{"compound": "TaPt2Ag", "space_group": "I4/mmm", "method": "HSE06 hybrid DFT", "ΔHf [eV atom⁻¹]": -0.50}